{"compound": "willemite (zinc silicate)", "system": "gallium on the silicon site (Ga_Si)", "method": "r2SCAN, against HSE06's band edges", "acceptor ionization energy [eV]": 1.88, "depth ΔE of the deepest defect level from the closer of Ec and Ev [eV]": 1.88, "photon energy ħω_max at the maximum of the defect emission band [eV]": 1.95, "defect capture barrier Eb (classical) [eV]": 0.95}
{"compound": "Mg₂CdSeS₂", "space_group": "Cmc2₁", "system": "potassium on the cadmium site (K_Cd)", "method": "r2SCAN+rVV10, against HSE06's band edges", "acceptor ionization energy [eV]": 1.35, "depth ΔE of the deepest defect level from the closer of Ec and Ev [eV]": 1.35}
{"compound": "CuZn₂GaTe₄", "space_group": "I4̄2m", "system": "magnesium on the gallium site (Mg_Ga)", "method": "a hydrogen-like model (on r2SCAN's band mass)", "remark": "a hydrogen-like estimate", "acceptor ionization energy [eV]": 0.04, "depth ΔE of the deepest defect level from the closer of Ec and Ev [eV]": 0.04}
{"compound": "Al2BiP", "space_group": "I-42d", "system": "Si on P's site", "method": "r2SCAN+rVV10, against HSE06's band edges", "acceptor ionization energy [eV]": 0.36, "depth ΔE of the deepest defect level from the closer of Ec and Ev [eV]": 0.36}